PBEsol gives Au₂Sn₄Sr₃ (C2/m, #12) a formation energy of -0.68 eV/atom. HSE06 predicts that CoSe₂Ti₃Zr₃ (P-62m, #189) has a formation energy of -0.76 eV/atom.